{"compound": "AuAgTe₂", "space_group": "P4/mmm", "method": "r2SCAN", "width of the hyperbolic region [eV]": 0.00, "⟨ε_2^inter⟩ (800–2500 nm)": 21}
{"compound": "Cs₂LiCrC₆N₆", "space_group": "P2₁/c", "method": "r2SCAN", "N 2p orbital occupancy per atom": 3.6, "centre of gravity of the occupied N 2p states with respect to the top of the valence band [eV]": -2.35}